compound & symmetry & system & lab value & method & remark & result \\
\hline
Sc₃PdGa₅ intermetallic & P6̄2m, no. 189 & - & - & r2SCAN & - & a 6.622 Å; lattice constant c 4.113 Å \\
TiPd5Si & P4/mmm & - & - & r2SCAN & - & a 3.927 Å; lattice constant c 6.779 Å \\
stannite Cu2CdSnS4 & I-42m & Pd substituting for Sn, 1 in 4 & - & r2SCAN & - & a 5.575 Å; lattice constant c 10.74 Å; average distance from the dopant site to its 4 nearest neighbors 2.344 Å; relative change in mean atomic volume -1.577 % \\
ordered Ge₃.₅Si₃.₅C & P1, no. 1 & - & - & r2SCAN & - & a 3.753 Å; lattice parameter b 6.452 Å; lattice constant c 12.33 Å \\
Mg2ZnO3 & Ama2 & Cl substituting for O (site 1 of 3), 1 in 12 & - & r2SCAN & - & a 5.752 Å; lattice parameter b 7.999 Å; lattice constant c 7.954 Å; average distance from the dopant site to its 4 nearest neighbors 2.438 Å; relative change in mean atomic volume 5.616 % \\
ZrO₂ (zirconium oxide) & P4₂/nmc, no. 137 & - & a = 5.11 Å (tetragonal, face-centred fluorite-type cell) & PBEsol & - & a 3.584 Å; lattice constant c 5.177 Å \\
scheelite SrWO₄ & - & scandium atom occupying a tungsten lattice site, substituted fraction x = 1/10 & - & HSE06 & - & a 5.458 Å; lattice constant c 11.95 Å; average distance from the dopant site to its 4 nearest neighbors 2.038 Å; relative change in mean atomic volume 0.043 % \\
ordered Cd₀.₅Hg₀.₅S₀.₂₅Se₀.₇₅ & Pm, no. 6 & - & - & r2SCAN & - & a 7.034 Å; lattice parameter b 4.309 Å; lattice constant c 7.468 Å \\
RuRh7Pt4 & P-3m1 & Au substituting for Rh (site 4 of 4), 3.57% Au & - & r2SCAN & - & a 2.724 Å; lattice constant c 26.74 Å; average distance from the dopant site to its 12 nearest neighbors 2.741 Å; relative change in mean atomic volume 0.517 % \\
TaAu₅ intermetallic & Amm2, no. 38 & molybdenum atom occupying a tantalum lattice site, substituted fraction x = 1/6 & - & r2SCAN & - & a 4.813 Å; lattice parameter b 2.826 Å; lattice constant c 15.35 Å; average distance from the dopant site to its 12 nearest neighbors 2.879 Å; relative change in mean atomic volume -0.318 % \\
ordered Sr₀.₂Ca₀.₈O & C2/m, no. 12 & - & - & HSE06 & - & a 11.43 Å; lattice parameter b 3.442 Å; lattice constant c 8.453 Å; crystallographic density D_x 3.762 g/cm³; nearest-neighbor distance averaged over all atoms 2.380 Å; conventional unit cell angle β 119.5 deg \\
MgGa₂Te₄ (magnesium gallium telluride) & I4̄, no. 82 & phosphorus atom occupying a tellurium lattice site, substituted fraction x = 1/20 & - & r2SCAN & - & a 6.181 Å; lattice constant c 11.76 Å; average distance from the dopant site to its 3 nearest neighbors 2.388 Å; relative change in mean atomic volume -1.826 % \\
CrZrTaC₃ (chromium zirconium tantalum carbide) & Imm2, no. 44 & - & - & PBEsol & - & a 3.141 Å; lattice parameter b 4.472 Å; lattice constant c 9.240 Å \\
Ru₃Pt intermetallic & P6₃/mmc, no. 194 & - & - & PBEsol & - & a 5.422 Å; lattice constant c 4.308 Å \\
Sn2Mo2S7Te & Cm & - & - & r2SCAN & - & a 12.86 Å; lattice parameter b 7.000 Å; lattice constant c 7.548 Å \\
orthorhombic perovskite ScAlO₃ & - & bromine atom occupying an oxygen lattice site (site 1 of 2), substituted fraction x = 1/24 & - & HSE06 & - & a 5.195 Å; lattice parameter b 7.601 Å; lattice constant c 4.952 Å; average distance from the dopant site to its 4 nearest neighbors 2.432 Å; relative change in mean atomic volume 5.688 % \\
TiMo3S5Se3 & P3m1 & Te substituting for Se (site 3 of 3), 1 in 9 & - & r2SCAN+D3(BJ) & - & a 3.263 Å; lattice constant c 25.13 Å; average distance from the dopant site to its 3 nearest neighbors 2.698 Å; relative change in mean atomic volume 1.070 % \\
Pb₅CdSe₃Te₃ & P1, no. 1 & - & - & PBEsol & - & a 4.379 Å; lattice parameter b 7.590 Å; lattice constant c 11.58 Å \\
Rh₃Ga₅ intermetallic & P1̄, no. 2 & - & - & r2SCAN & - & a 4.970 Å; lattice parameter b 6.645 Å; lattice constant c 7.896 Å \\
Ca₅In₂ intermetallic & C2/c, no. 15 & mercury atom occupying an indium lattice site, substituted fraction x = 1/8 & - & r2SCAN & doubtful: a label or description may not fit the structure that was computed & a 10.72 Å \\
SnGe5S3Te3 & P1 & Se substituting for Te (site 3 of 3), 1 in 12 & - & PBEsol & - & a 4.088 Å; lattice parameter b 6.846 Å; lattice constant c 10.92 Å; average distance from the dopant site to its 6 nearest neighbors 2.827 Å; relative change in mean atomic volume -0.749 % \\
L12 Pt₃Ag & Pm3̄m, no. 221 & gallium atom occupying a platinum lattice site, with 3.7% gallium & - & r2SCAN & - & a 3.966 Å; average distance from the dopant site to its 12 nearest neighbors 2.782 Å; relative change in mean atomic volume -0.169 % \\
TaPtS₂Se₂ & P3m1, no. 156 & iron atom occupying a tantalum lattice site, substituted fraction x = 1/4 & - & r2SCAN+rVV10 & - & a 3.528 Å; lattice constant c 11.53 Å; average distance from the dopant site to its 6 nearest neighbors 2.437 Å; relative change in mean atomic volume -1.273 % \\
CdHgSTe & I212121 & Bi substituting for Hg, 1 in 8 & - & r2SCAN & - & a 6.327 Å; lattice parameter b 6.300 Å; lattice constant c 12.45 Å; average distance from the dopant site to its 4 nearest neighbors 2.877 Å; relative change in mean atomic volume 2.357 % \\
SrIrCoB₂ (strontium iridium cobalt boride) & I4̄m2, no. 119 & - & - & r2SCAN & - & a 3.764 Å; lattice constant c 10.65 Å; crystallographic density D_x 7.931 g/cm³; nearest-neighbor distance averaged over all atoms 2.285 Å; min. internuclear distance 2.044 Å \\
In5AlN3As3 & Cm & Se substituting for As (site 2 of 3), 1 in 9 & - & r2SCAN & - & a 14.59 Å; lattice parameter b 3.882 Å; lattice constant c 8.815 Å; average distance from the dopant site to its 4 nearest neighbors 2.682 Å; relative change in mean atomic volume 0.619 % \\
Na2ThAg2Se4 & C2/m & Cd substituting for Na, 1 in 8 & - & r2SCAN & - & a 15.45 Å; lattice parameter b 4.247 Å; lattice constant c 7.848 Å; average distance from the dopant site to its 6 nearest neighbors 3.099 Å; relative change in mean atomic volume 0.156 % \\
4H-ZnS & - & carbon atom occupying a zinc lattice site (site 2 of 2), substituted fraction x = 1/16 & - & r2SCAN & - & a 3.800 Å; lattice constant c 12.36 Å; average distance from the dopant site to its 4 nearest neighbors 2.207 Å; relative change in mean atomic volume -1.330 % \\
Ca2Rh3P & R-3m & Pd substituting for Rh, 1 in 12 & - & r2SCAN & - & a 5.493 Å; lattice constant c 11.57 Å; average distance from the dopant site to its 12 nearest neighbors 2.870 Å; relative change in mean atomic volume 0.569 % \\
Mg₆ZnIn₂ intermetallic & P6̄2m, no. 189 & - & - & r2SCAN & - & a 8.099 Å; lattice constant c 3.397 Å; crystallographic density D_x 3.794 g/cm³; nearest-neighbor distance averaged over all atoms 2.881 Å; average nearest-neighbor distance around In (CN = 11) 3.118 Å \\
SrAuP (strontium gold phosphide) & Immm, no. 71 & - & - & r2SCAN & - & a 4.335 Å; lattice parameter b 7.527 Å; lattice constant c 8.525 Å; crystallographic density D_x 7.535 g/cm³; nearest-neighbor distance averaged over all atoms 2.682 Å; min. internuclear distance 2.296 Å \\
Ta₂VFe intermetallic & P4/mmm, no. 123 & - & - & PBEsol & - & a 3.063 Å; lattice constant c 6.174 Å; crystallographic density D_x 13.43 g/cm³; nearest-neighbor distance averaged over all atoms 2.650 Å; min. internuclear distance 2.641 Å \\